Calculated properties

- orthorhombic Ti8IrAl2 (Immm), 193Ir Mössbauer parameters: r2SCAN Ir Mössbauer shift δ (w.r.t. Ir metal) 2.66 mm/s